Relaxed structures from a DFT study of Ga on Si's site near the interface of Si3N4 on the polar faces of Al0.25Ga0.75N

They can include metastable forms and reference structures, such as a clean host or a free molecule. Learned potentials proposed many of the starting structures, and made any amorphous part.

A periodic cell (Al20Ga56H21N146Si49, charge +3), relaxed in r2SCAN:
292
Lattice="11.4786 0 0 -0.4415 11.4701 0 -0.3003 -0.2072 23.7841" pbc="T T T"
N 10.182 1.207 0.486
N 0.049 6.635 0.549
N 6.915 2.296 0.592
N 9.232 4.422 0.701
N 6.161 4.927 0.759
N 5.265 8.023 0.845
N 2.14 8.893 0.821
N 10.553 9.681 0.809
N 4.304 11.074 0.766
N 1.618 0.404 0.93
N 3.801 2.668 0.886
N 0.767 3.51 0.86
N 3.115 5.774 0.937
N 8.303 7.382 0.917
N 7.455 10.497 0.971
Ga 6.504 0.341 1.314
Ga 8.796 2.545 1.253
Ga 10.142 7.862 1.339
Al 9.255 10.974 1.319
Al 0.404 1.674 1.375
Ga 10.995 4.888 1.427
Al 4.819 6.229 1.359
Ga 1.809 7.048 1.369
Al 0.833 10.168 1.402
Ga 3.331 0.846 1.475
Ga 2.558 4.079 1.482
Ga 7.863 5.585 1.464
Ga 6.986 8.663 1.511
Ga 3.92 9.303 1.483
Ga 5.517 3.23 1.654
N 8.767 2.514 3.22
N 9.229 10.942 3.222
N 6.529 0.274 3.266
N 0.359 1.753 3.277
N 10.975 4.844 3.325
N 4.842 6.319 3.314
N 10.111 7.842 3.288
N 0.863 10.072 3.309
N 3.478 0.948 3.4
N 2.582 4.056 3.416
N 7.834 5.554 3.378
N 1.753 7.106 3.354
N 6.949 8.634 3.415
N 3.91 9.322 3.398
N 5.644 3.314 3.493
Ga 1.671 0.429 3.944
Ga 10.097 1.24 3.94
Al 3.061 5.831 3.925
Ga 10.549 9.648 3.928
Ga 7.448 10.457 3.93
Ga 7.013 2.009 3.988
Ga 0.805 3.517 3.986
Ga 9.207 4.296 3.957
Al 6.099 5.088 4.004
Ga -0.022 6.614 3.996
Ga 8.337 7.362 3.971
Al 5.224 8.075 3.988
Al 2.145 8.857 3.986
Ga 4.357 11.148 4.011
Ga 3.853 2.734 4.062
N 3.007 5.844 5.845
N 1.692 0.457 5.9
N 10.096 1.235 5.883
N 6.993 1.957 5.921
N 0.779 3.543 5.929
N 9.254 4.297 5.896
N 6.109 5.052 5.874
N -0.025 6.561 5.939
N 8.337 7.368 5.901
N 5.195 8.126 5.867
N 2.167 8.853 5.884
N 10.536 9.656 5.872
N 7.414 10.469 5.882
N 3.886 2.747 5.972
N 4.381 11.132 5.959
Al 6.549 0.21 6.538
Ga 8.771 2.502 6.527
Ga 5.669 3.266 6.547
Ga 2.564 4.061 6.544
Al 10.985 4.804 6.523
Ga 7.88 5.566 6.498
Ga 4.775 6.328 6.524
Al 1.727 7.097 6.489
Ga 10.115 7.878 6.524
Ga 6.976 8.651 6.484
Al 3.899 9.365 6.506
Ga 0.831 10.14 6.549
Ga 9.207 10.919 6.526
Ga 3.454 0.95 6.575
Ga 0.385 1.737 6.565
N 6.537 0.213 8.433
N 10.992 4.789 8.417
N 7.831 5.554 8.43
N 1.729 7.093 8.378
N 6.947 8.628 8.428
N 3.924 9.33 8.398
N 3.425 0.997 8.531
N 0.419 1.7 8.532
N 8.761 2.501 8.46
N 5.633 3.282 8.499
N 2.61 4.008 8.499
N 4.826 6.315 8.478
N 10.108 7.91 8.463
N 0.847 10.191 8.519
N 9.212 10.917 8.477
Ga 9.201 4.312 9.026
Al 6.11 5.033 9.041
Ga -0.04 6.603 9.015
Ga 8.316 7.362 8.998
Al 5.225 8.092 9.013
Ga 10.091 1.231 9.109
Ga 6.984 1.994 9.087
Al 3.898 2.754 9.101
Ga 0.838 3.515 9.134
Ga 3.021 5.816 9.088
Ga 2.155 8.857 9.097
Ga 7.433 10.406 9.069
Ga 4.311 11.13 9.058
Al 1.719 0.453 9.167
Ga 10.557 9.691 9.171
N 6.13 5 10.94
N -0.023 6.638 10.94
N 8.344 7.379 10.91
N 5.212 8.082 10.902
N 3.903 2.763 11.012
N 9.193 4.308 10.95
N 2.966 5.837 11.047
N 7.436 10.408 11.03
N 4.263 11.046 11
N 1.693 0.459 11.099
N 10.075 1.292 11.055
N 7.041 1.974 11.061
N 0.82 3.495 11.144
N 2.175 8.803 11.069
N 10.556 9.751 11.196
Ga 10.962 4.866 11.514
Ga 4.789 6.271 11.531
Ga 6.986 8.597 11.536
Ga 6.47 0.158 11.564
Al 8.788 2.572 11.571
Ga 5.679 3.227 11.608
Ga 7.864 5.619 11.557
Al 1.66 7.069 11.65
Ga 10.095 7.9 11.58
Al 3.926 9.263 11.575
Ga 3.485 0.961 11.703
Al 0.353 1.705 11.659
Ga 9.134 11.02 11.738
Ga 2.606 4.052 11.761
Ga 0.934 10.121 11.835
H 0.241 1.51 13.246
H 3.787 1.141 13.294
N 6.103 -0.008 13.402
N 8.936 2.938 13.382
N 10.775 5.198 13.445
N 5.007 6.1 13.446
N 6.971 8.285 13.427
N 8.059 5.77 13.486
N 1.38 7.141 13.534
N 9.976 7.802 13.482
N 4.048 8.691 13.522
N 5.585 3.135 13.734
N 2.978 4.275 13.692
N 9.029 -0.013 13.794
N 1.546 9.833 13.792
H 6.566 3.371 13.936
H -0.037 4.527 13.855
Si 9.134 4.557 13.927
H 4.254 9.628 13.913
Si 8.377 7.418 13.995
Si 5.483 7.633 14.014
Si -0.235 6.827 14.112
Si 4.606 4.643 14.229
H 0.447 2.659 14.284
Si 2.366 8.358 14.262
H 9.331 10.962 14.341
Si 5.608 1.331 14.405
Si 6.966 11.166 14.461
Si 8.843 1.706 14.552
N 0.541 3.397 15
N 7.257 1.366 15.124
Si 0.888 10.594 15.109
Si 2.141 3.932 15.155
N 1.538 0.797 15.404
N 10.664 10.653 15.525
N 9.183 4.317 15.598
N 5.683 7.653 15.722
N 8.448 7.847 15.702
N 4.657 0.497 15.75
N 10.088 1.833 15.773
N 3.33 2.787 15.759
N 6.57 10.159 15.759
N -0.41 6.772 15.868
N 2.788 8.075 15.938
Si 10.598 3.457 16.018
N 4.742 4.831 15.956
Si -0.107 0.805 16.141
Si 3.034 1.187 16.146
H 9.013 5.107 16.207
N 1.947 5.264 16.276
Si 7.024 8.576 16.288
Si 4.349 7.944 16.677
N 1.264 9.998 16.747
Si 5.262 10.864 16.732
Si 9.769 7.556 16.755
H 6.426 2.057 16.927
Si 4.568 3.365 16.87
Si 0.471 5.754 17.014
Si 3.458 5.419 17.058
Si -0.386 10.183 17.143
N 4.205 9.591 17.318
N 11.064 4.2 17.464
Si 2.48 9.134 17.459
N 5.702 2.346 17.595
N 2.622 1.398 17.809
H 6.722 5.957 17.78
N 10.273 8.899 17.781
N -0.124 0.309 17.86
N 3.989 6.78 17.857
N 6.854 0.086 17.986
N 9.32 6.409 17.953
N 7.085 8.758 18.001
H 1.937 0.726 18.14
N 3.566 4.048 18.105
H 8.845 2.088 18.363
N 0.52 6.763 18.436
Si 7.867 5.94 18.705
Si 7.397 10.352 18.709
Si 2.7 2.781 18.839
Si 10.078 3.856 18.901
Si 5.927 1.192 18.971
N 9.647 2.177 18.987
N 8.37 4.377 19.227
Si 10.499 6.488 19.224
N 2.083 8.81 19.186
Si 10.387 0.666 19.282
N 8.998 10.667 19.331
Si 10.1 9.283 19.484
Si 6.508 8.162 19.583
Ga 4.18 6.326 19.694
N 4.953 -0.081 19.778
N 1.286 3.017 19.829
Si 1.515 7.244 19.808
N 10.894 4.961 19.939
N 3.811 2.331 20.054
N 2.373 5.79 20.117
N 7.463 6.858 20.143
N 4.919 8.043 20.145
N 6.45 2.309 20.233
N 9.864 7.763 20.172
N 6.683 9.803 20.164
N 2.133 0.305 20.337
N 5.618 4.805 20.276
Si 7.269 3.799 20.353
N -0.038 9.873 20.439
Si 1.708 10.041 20.426
Si 1.077 4.642 20.482
Si 3.756 0.718 20.641
Si 4.788 9.745 20.646
Si 5 3.223 20.747
Si 1.136 1.588 20.906
N 11.004 0.923 21.004
H -0.399 10.68 20.964
H 5.753 5.359 21.124
Si 8.675 7.378 21.345
N 0.651 7.386 21.441
H 0.12 8.256 21.425
N 3.123 9.844 21.517
Si 7.267 10.106 21.769
H 7.584 0.914 21.884
N 8.391 0.293 21.985
N 7.502 3.954 22.112
N 0.751 4.825 22.205
N 9.527 6.006 22.224
N 8.202 8.756 22.198
N 5.53 10.163 22.248
N 4.022 0.856 22.332
Si 9.832 1.243 22.378
N 1.702 2.292 22.401
N 10.19 3.006 22.399
N 4.719 3.377 22.413
Si -0.172 6.242 22.523
Si 9.075 4.359 22.718
Si 4.019 10.761 22.796
Si 3.414 2.307 22.948
Si 0.413 3.34 22.924
Si 6.218 3.538 23.258
H 4.995 7.923 23.611
H 1.905 8.662 23.583
H 10.194 9.443 23.569
H 7.951 7.309 23.688
H 7.017 10.147 23.767

A periodic cell (Al20Ga56H21N146Si49, charge +4, net moment 1 μB), relaxed in r2SCAN:
292
Lattice="11.4786 0 0 -0.4415 11.4701 0 -0.3003 -0.2072 23.7841" pbc="T T T"
N 10.176 1.204 0.482
N 6.909 2.299 0.587
N 0.042 6.631 0.551
N 9.227 4.417 0.697
N 6.157 4.929 0.751
N 5.261 8.025 0.829
N 2.137 8.896 0.813
N 10.548 9.68 0.802
N 4.301 11.075 0.764
N 1.614 0.404 0.914
N 3.798 2.67 0.879
N 0.758 3.505 0.859
N 8.294 7.381 0.909
N 3.1 5.771 1.024
N 7.448 10.499 0.965
Ga 6.5 0.34 1.316
Ga 8.793 2.539 1.25
Ga 10.126 7.867 1.336
Al 9.249 10.973 1.315
Al 0.393 1.658 1.371
Ga 10.982 4.882 1.429
Al 4.888 6.242 1.363
Ga 1.74 7.098 1.394
Al 0.823 10.179 1.397
Ga 3.323 0.836 1.471
Ga 2.526 3.996 1.506
Ga 7.871 5.583 1.46
Ga 6.989 8.67 1.505
Ga 3.918 9.31 1.48
Ga 5.52 3.221 1.652
N 8.762 2.512 3.216
N 9.225 10.939 3.217
N 6.524 0.273 3.264
N 0.356 1.753 3.273
N 10.969 4.841 3.324
N 4.818 6.311 3.292
N 1.755 7.096 3.347
N 10.106 7.84 3.283
N 0.859 10.067 3.303
N 3.473 0.949 3.394
N 2.579 4.065 3.415
N 7.824 5.554 3.371
N 6.94 8.63 3.407
N 3.904 9.322 3.391
N 5.639 3.312 3.488
Ga 1.666 0.427 3.944
Ga 10.092 1.237 3.94
Ga 10.544 9.648 3.929
Ga 7.444 10.456 3.932
Ga 7.012 2.006 3.99
Ga 0.787 3.511 3.994
Ga 9.197 4.292 3.959
Al 6.095 5.08 4.002
Al 3.052 5.828 3.962
Ga -0.038 6.608 4.002
Ga 8.331 7.361 3.973
Al 5.218 8.082 3.986
Al 2.143 8.863 3.989
Ga 4.354 11.151 4.011
Ga 3.857 2.726 4.067
N 1.689 0.455 5.896
N 10.092 1.234 5.879
N 6.989 1.958 5.919
N 0.777 3.543 5.928
N 9.249 4.298 5.894
N 6.102 5.054 5.867
N 3.003 5.843 5.856
N -0.025 6.561 5.936
N 8.333 7.367 5.897
N 5.19 8.12 5.86
N 2.164 8.848 5.881
N 10.533 9.654 5.869
N 7.41 10.466 5.879
N 3.881 2.748 5.971
N 4.377 11.13 5.956
Al 6.546 0.209 6.538
Ga 8.769 2.501 6.529
Ga 5.667 3.266 6.55
Al 10.98 4.804 6.526
Ga 7.877 5.566 6.5
Ga 4.775 6.328 6.535
Al 1.722 7.098 6.501
Ga 10.111 7.879 6.527
Ga 6.974 8.65 6.487
Al 3.897 9.363 6.507
Ga 9.203 10.919 6.527
Ga 3.449 0.947 6.576
Ga 0.38 1.733 6.566
Ga 2.56 4.055 6.555
Ga 0.826 10.139 6.552
N 6.536 0.213 8.431
N 10.99 4.79 8.417
N 7.828 5.553 8.428
N 1.727 7.092 8.385
N 6.945 8.626 8.427
N 3.923 9.327 8.397
N 3.423 0.995 8.527
N 0.416 1.699 8.528
N 8.761 2.501 8.459
N 5.632 3.283 8.498
N 2.608 4.006 8.503
N 4.824 6.315 8.482
N 10.106 7.909 8.462
N 0.846 10.19 8.518
N 9.21 10.916 8.474
Ga 9.198 4.312 9.03
Al 6.111 5.034 9.048
Ga -0.044 6.603 9.022
Ga 8.315 7.361 9.003
Al 5.225 8.092 9.018
Ga 10.089 1.231 9.111
Ga 6.986 1.994 9.087
Al 3.9 2.75 9.098
Ga 0.831 3.514 9.132
Ga 3.019 5.814 9.092
Ga 2.154 8.858 9.1
Ga 7.432 10.405 9.07
Ga 4.311 11.13 9.055
Al 1.716 0.453 9.166
Ga 10.554 9.691 9.172
N 6.13 5.003 10.946
N -0.021 6.64 10.946
N 8.345 7.379 10.913
N 5.213 8.081 10.906
N 3.909 2.758 11.009
N 9.193 4.309 10.951
N 7.437 10.408 11.029
N 4.265 11.048 10.994
N 1.692 0.461 11.094
N 10.075 1.294 11.055
N 7.043 1.976 11.06
N 0.818 3.496 11.141
N 2.966 5.831 11.057
N 2.177 8.802 11.074
N 10.556 9.752 11.191
Ga 10.959 4.868 11.52
Ga 4.79 6.271 11.537
Ga 6.989 8.597 11.539
Ga 6.472 0.159 11.561
Al 8.79 2.574 11.575
Ga 5.684 3.229 11.602
Ga 7.868 5.621 11.57
Ga 10.095 7.903 11.589
Al 3.93 9.269 11.567
Ga 3.484 0.954 11.703
Al 0.352 1.707 11.66
Ga 2.609 4.036 11.726
Al 1.66 7.067 11.652
Ga 9.136 11.021 11.738
Ga 0.929 10.126 11.825
H 0.248 1.536 13.247
H 3.775 1.143 13.287
N 6.106 -0.009 13.397
N 8.935 2.942 13.387
N 10.777 5.203 13.45
N 6.976 8.283 13.429
N 8.053 5.767 13.495
N 4.976 6.112 13.457
N 1.4 7.131 13.549
N 9.987 7.817 13.488
N 4.055 8.708 13.526
N 5.602 3.142 13.739
N 3.006 4.251 13.704
N 9.038 -0.009 13.789
N 1.55 9.851 13.787
H 6.589 3.372 13.92
H -0.036 4.533 13.858
Si 9.131 4.563 13.933
H 4.27 9.651 13.897
Si 8.388 7.412 13.993
Si 5.487 7.637 14.015
Si -0.235 6.835 14.115
Si 4.652 4.651 14.248
Si 2.369 8.387 14.212
H 0.46 2.672 14.289
H 9.338 10.963 14.337
Si 5.635 1.334 14.399
Si 6.976 11.166 14.447
Si 8.85 1.709 14.556
N 0.547 3.411 15.006
N 7.267 1.362 15.133
Si 0.883 10.595 15.108
Si 2.133 3.951 15.181
N 1.537 0.796 15.398
N 10.66 10.656 15.523
N 9.188 4.323 15.606
N 4.66 0.507 15.74
N 3.331 2.798 15.733
N 5.692 7.646 15.725
N 8.454 7.844 15.703
N 6.575 10.157 15.747
N 10.098 1.84 15.775
N -0.401 6.78 15.874
N 2.824 8.122 15.943
Si 10.6 3.465 16.025
N 4.759 4.833 15.972
Si -0.102 0.807 16.142
Si 3.027 1.193 16.132
H 9.015 5.113 16.213
N 1.963 5.305 16.271
Si 7.035 8.577 16.281
Si 4.383 7.913 16.704
N 1.249 9.977 16.749
Si 5.287 10.895 16.698
Si 9.771 7.556 16.758
H 6.444 2.065 16.93
Si 4.579 3.358 16.865
Si 0.472 5.765 17.024
Si 3.468 5.405 17.07
Si -0.403 10.181 17.14
N 4.178 9.585 17.271
N 11.082 4.205 17.47
Si 2.445 9.13 17.5
N 5.713 2.348 17.594
N 2.635 1.397 17.797
H 6.73 5.952 17.779
N 10.258 8.901 17.785
N -0.124 0.307 17.86
N 3.976 6.774 17.87
N 6.839 0.076 17.982
N 9.328 6.403 17.955
N 7.066 8.759 17.997
H 1.969 0.708 18.133
N 3.56 4.029 18.093
H 8.866 2.098 18.345
N 0.53 6.773 18.442
Si 7.875 5.938 18.706
Si 7.396 10.348 18.709
Si 2.698 2.764 18.835
Si 10.092 3.859 18.91
Si 5.915 1.19 18.968
N 9.655 2.18 18.987
N 8.378 4.375 19.23
Si 10.506 6.491 19.227
N 2.09 8.811 19.209
Si 10.387 0.665 19.279
N 8.994 10.668 19.332
Si 10.1 9.28 19.49
Si 6.512 8.158 19.585
Ga 4.183 6.32 19.714
N 4.943 -0.096 19.766
N 1.291 3.013 19.831
Si 1.516 7.239 19.822
N 3.818 2.323 20.047
N 10.903 4.963 19.952
N 2.382 5.788 20.131
N 7.459 6.852 20.145
N 4.916 8.045 20.134
N 6.45 2.299 20.237
N 9.869 7.76 20.177
N 6.681 9.801 20.165
N 2.132 0.304 20.34
Si 7.274 3.789 20.345
N 5.616 4.799 20.267
Si 1.701 10.043 20.444
Si 1.085 4.639 20.483
N -0.04 9.871 20.451
Si 3.755 0.712 20.638
Si 5 3.219 20.744
Si 4.788 9.74 20.653
Si 1.134 1.584 20.905
N 11.002 0.925 21.004
H -0.402 10.681 20.97
H 5.769 5.353 21.113
Si 8.676 7.379 21.339
H 0.125 8.255 21.433
N 0.662 7.388 21.457
N 3.121 9.841 21.529
H 7.591 0.916 21.826
Si 7.27 10.104 21.768
N 8.388 0.293 21.984
N 7.5 3.949 22.108
N 0.772 4.828 22.223
N 9.527 6.005 22.229
N 8.2 8.752 22.201
N 4.034 0.857 22.327
N 5.53 10.157 22.251
Si 9.83 1.24 22.372
N 1.702 2.29 22.4
N 10.193 3.007 22.4
N 4.709 3.387 22.412
Si -0.177 6.241 22.515
Si 9.073 4.358 22.713
Si 4.02 10.76 22.795
Si 3.412 2.301 22.937
Si 0.41 3.334 22.919
Si 6.217 3.531 23.25
H 5.004 7.941 23.597
H 1.894 8.665 23.573
H 10.186 9.442 23.562
H 7.946 7.314 23.68
H 7 10.159 23.761

A periodic cell (Al20Ga56H21N146Si49, charge -1), relaxed in HSE06:
292
Lattice="11.4786 0 0 -0.4415 11.4701 0 -0.3003 -0.2072 23.7841" pbc="T T T"
H 7.28 10.257 0.012
N 10.221 1.169 0.483
N 9.182 4.346 0.729
N 4.312 11.033 0.742
N 6.992 1.945 0.827
N 3.851 2.68 0.848
N 6.107 4.996 0.775
N -0.028 6.482 0.817
N 0.768 3.476 0.869
N 5.249 8.002 0.917
N 2.106 8.836 0.934
N 10.568 9.623 0.898
N 1.644 0.363 0.99
N 3.094 5.768 1.028
N 8.313 7.334 0.961
N 7.474 10.381 0.996
Ga 8.748 2.448 1.246
Al 9.266 10.918 1.298
Ga 6.539 0.229 1.408
Ga 3.374 0.847 1.428
Al 0.422 1.638 1.362
Ga 5.696 3.16 1.411
Ga 10.147 7.813 1.428
Ga 2.581 4.049 1.485
Ga 10.941 4.765 1.506
Ga 7.851 5.532 1.47
Al 4.767 6.233 1.466
Ga 1.765 7.003 1.454
Ga 6.99 8.595 1.546
Ga 3.877 9.282 1.463
Al 0.841 10.129 1.461
N 9.222 10.907 3.236
N 0.359 1.722 3.288
N 8.788 2.478 3.269
N 6.524 0.17 3.366
N 3.501 0.923 3.384
N 5.664 3.295 3.372
N 2.575 4.013 3.435
N 10.955 4.778 3.407
N 7.827 5.513 3.396
N 4.833 6.299 3.391
N 10.089 7.811 3.378
N 3.898 9.291 3.413
N 0.855 10.051 3.378
N 1.731 7.068 3.45
N 6.945 8.584 3.459
Ga 1.69 0.417 3.914
Ga 10.096 1.207 3.94
Ga 6.996 1.976 3.92
Al 3.045 5.792 3.933
Ga 10.54 9.626 3.949
Ga 3.908 2.719 3.993
Ga 0.808 3.473 4.002
Ga 9.188 4.241 3.988
Al 6.089 5.027 3.986
Ga -0.042 6.564 4.027
Ga 8.317 7.312 4.003
Al 5.21 8.055 4.011
Al 2.14 8.824 4.003
Ga 7.453 10.407 3.961
Ga 4.345 11.104 4.024
N 1.694 0.446 5.896
N 10.093 1.208 5.899
N 6.983 1.935 5.901
N 3.897 2.727 5.938
N 9.238 4.276 5.935
N 6.103 5.021 5.872
N 3.002 5.814 5.865
N 8.32 7.339 5.938
N 5.187 8.11 5.896
N 2.165 8.835 5.91
N 10.527 9.637 5.902
N 7.417 10.437 5.919
N 0.776 3.518 5.952
N -0.04 6.535 5.978
N 4.367 11.109 5.983
Al 6.542 0.194 6.524
Ga 8.753 2.472 6.515
Ga 5.667 3.237 6.531
Ga 2.572 4.028 6.527
Al 10.977 4.777 6.532
Ga 7.863 5.538 6.509
Ga 4.771 6.301 6.514
Al 1.721 7.073 6.483
Ga 10.104 7.857 6.533
Ga 6.966 8.631 6.502
Al 3.892 9.348 6.518
Ga 0.829 10.131 6.537
Ga 9.201 10.901 6.542
Ga 3.452 0.943 6.556
Ga 0.381 1.713 6.559
N 6.53 0.211 8.432
N 10.984 4.778 8.427
N 7.815 5.546 8.443
N 1.722 7.086 8.376
N 6.936 8.624 8.447
N 3.92 9.324 8.408
N 3.419 0.994 8.519
N 0.407 1.692 8.527
N 8.747 2.492 8.457
N 5.627 3.277 8.492
N 2.609 3.998 8.489
N 4.822 6.308 8.474
N 10.093 7.905 8.474
N 0.839 10.186 8.51
N 9.198 10.911 8.493
Ga 9.188 4.302 9.019
Ga -0.047 6.598 9.005
Ga 8.3 7.356 9.005
Al 5.216 8.083 9.018
Al 1.711 0.45 9.148
Ga 10.079 1.23 9.101
Ga 6.973 1.994 9.088
Al 3.895 2.749 9.097
Ga 0.839 3.507 9.122
Al 6.096 5.027 9.051
Ga 3.017 5.809 9.08
Ga 2.147 8.853 9.083
Ga 7.417 10.405 9.08
Ga 4.305 11.13 9.052
Ga 10.55 9.691 9.169
N 9.182 4.321 10.941
N 6.112 5.007 10.947
N -0.034 6.651 10.926
N 8.322 7.388 10.912
N 5.202 8.086 10.902
N 10.057 1.304 11.04
N 3.9 2.767 10.994
N 2.954 5.85 11.026
N 2.168 8.819 11.045
N 7.417 10.418 11.046
N 4.258 11.056 10.992
N 1.676 0.467 11.06
N 7.029 1.991 11.059
N 0.814 3.502 11.12
N 10.542 9.766 11.18
Ga 10.959 4.872 11.497
Ga 6.453 0.18 11.582
Al 0.344 1.714 11.626
Al 8.779 2.589 11.563
Ga 5.659 3.237 11.627
Ga 7.849 5.628 11.566
Ga 4.768 6.281 11.555
Al 1.654 7.089 11.636
Ga 10.078 7.913 11.568
Ga 6.966 8.602 11.555
Al 3.917 9.274 11.563
Ga 3.461 0.969 11.694
Ga 9.122 11.037 11.739
Ga 2.603 4.064 11.761
Ga 0.923 10.138 11.813
H 0.221 1.501 13.203
H 3.662 1.127 13.27
N 6.093 0.072 13.417
N 8.943 2.97 13.365
N 10.781 5.229 13.411
N 6.953 8.291 13.446
N 8.058 5.784 13.479
N 4.987 6.133 13.457
N 1.359 7.224 13.494
N 9.952 7.847 13.456
N 4.044 8.734 13.503
N 2.962 4.283 13.631
N 5.579 3.177 13.742
N 1.537 9.922 13.729
N 9.026 0.035 13.777
H -0.03 4.575 13.85
H 6.551 3.437 13.938
Si 9.146 4.592 13.906
H 4.258 9.667 13.89
Si 8.371 7.425 13.992
Si 5.46 7.645 14.036
Si -0.245 6.877 14.05
Si 4.545 4.682 14.227
Si 2.341 8.443 14.224
H 0.418 2.687 14.26
H 9.328 11.024 14.341
Si 5.634 1.402 14.461
Si 8.851 1.752 14.545
Si 6.967 11.224 14.457
N 0.535 3.43 14.957
Si 0.883 10.724 15.022
N 7.281 1.415 15.14
Si 2.169 3.91 15.08
N 1.534 0.918 15.332
N 10.669 10.736 15.478
N 9.193 4.348 15.574
N 10.094 1.876 15.749
N 3.399 2.816 15.714
N 8.444 7.853 15.702
N 6.614 10.203 15.745
N 4.684 0.556 15.766
N -0.431 6.785 15.778
N 5.651 7.682 15.765
N 2.762 8.232 15.889
Si 10.603 3.489 15.998
N 4.706 4.914 15.973
Si -0.082 0.88 16.122
Si 3.027 1.26 16.147
H 9.022 5.136 16.181
N 1.945 5.271 16.156
Si 7.028 8.615 16.288
N 1.287 10.184 16.648
Si 9.812 7.596 16.717
Si 4.281 8.025 16.657
Si 5.334 10.943 16.735
H 6.452 2.154 16.934
Si 4.552 3.413 16.875
Si 0.471 5.74 16.87
Si 3.393 5.428 17.031
Si -0.359 10.258 17.094
Si 2.551 9.394 17.305
N 4.278 9.675 17.268
N -0.389 4.229 17.428
N 5.72 2.424 17.594
N 10.359 8.934 17.733
N -0.121 0.364 17.822
N 2.566 1.469 17.782
H 6.899 6.072 17.762
N 9.484 6.465 17.95
N 3.671 6.877 17.9
N 6.911 0.169 17.985
N 7.144 8.827 17.988
N 3.512 4.092 18.083
H 2.016 0.733 18.198
N 0.704 6.766 18.223
H 8.84 2.198 18.576
Si 8.03 6.018 18.712
Si 7.453 10.42 18.7
Si 2.711 2.814 18.849
Si 10.155 3.94 18.926
Si 2.197 7.202 18.937
Si 5.961 1.291 18.992
N 9.755 2.253 19.01
N 2.21 8.953 18.977
N 8.451 4.446 19.241
Si 10.734 6.583 19.169
Si 10.446 0.709 19.29
N 9.074 10.689 19.315
Si 10.206 9.301 19.459
Si 6.619 8.207 19.579
N 5.035 -0.05 19.758
N 3.923 2.29 19.933
N 1.38 3.135 19.913
N -0.452 5.074 19.902
N 5.625 4.767 20.09
Ga 4.416 6.242 20.078
N 7.623 6.946 20.117
N 5.017 8.067 20.101
N 2.434 6.017 20.163
N 10.095 7.773 20.196
N 6.752 9.852 20.151
N 2.185 0.354 20.333
N 6.537 2.382 20.254
Si 7.22 3.983 20.332
N 0.081 9.917 20.32
Si 1.798 10.059 20.329
Si 3.82 0.721 20.626
Si 1.148 4.82 20.568
Si 4.878 9.796 20.616
Si 5.034 3.268 20.655
Si 1.191 1.644 20.923
H -0.271 10.674 20.916
N 11.064 0.95 21.01
Si 8.837 7.411 21.358
N 3.213 9.923 21.427
H 0.244 8.278 21.642
Si 7.347 10.138 21.761
N 8.442 0.319 21.989
H 7.62 0.915 22.107
N 7.412 4.237 22.082
N 8.286 8.794 22.155
N 5.596 10.194 22.23
N 4.097 0.937 22.313
N 4.566 3.6 22.281
N 0.735 4.936 22.275
N 9.528 6.021 22.315
Si 9.874 1.264 22.387
N 1.709 2.337 22.425
N 10.16 3.038 22.408
H 5.529 6.088 22.398
N 0.371 7.843 22.538
Si 9.001 4.388 22.743
Si 5.832 4.689 22.803
Si -0.244 6.354 22.804
Si 4.086 10.816 22.77
Si 3.449 2.395 22.91
Si 0.403 3.405 22.924
H 8.008 7.252 23.731
H 4.981 7.837 23.682
H 1.583 8.487 23.693
H 10.375 9.275 23.667
